DFT results

crystal	symmetry	case	theory	remark	result
cubic NbN	-	at a pressure of 1.5 GPa	rSCAN	-	average band velocity magnitude at E$_F$ 9.038 10⁵ m/s
SrAgTeF	P4/nmm	-	r2SCAN meta-GGA	-	atomic volume 22.8 Å3/atom
YMg$_5$	P4/mmm, tetragonal	-	MEAM (force field)	doubtful: it relaxed to a cell whose proportions differ from the given one's by over 8%	relative total energy (Cmmm phase taken as zero) 22.36 meV atom⁻¹
InGa2Sc3N6	Amm2	+2% biaxial strain in the (001) plane	PET-MAD-S 1.6 (machine-learned potential)	-	atomic volume 13.0 Å3/atom